DFT results

Q: What does r2SCAN give for the (010) face of BaPt₂GeBi (P2₁/m, monoclinic) (4.7 Å film)?
A: The density of states within about 0.2 eV of the Fermi level is 0.549 states/eV per atom.

Task: estimate the r2SCAN result for the (110) surface of NbWMo (I4mm) (11.2 Å film) (remark: doubtful).
Answer: density of states within about 0.2 eV of the Fermi level 0.635 states/eV per atom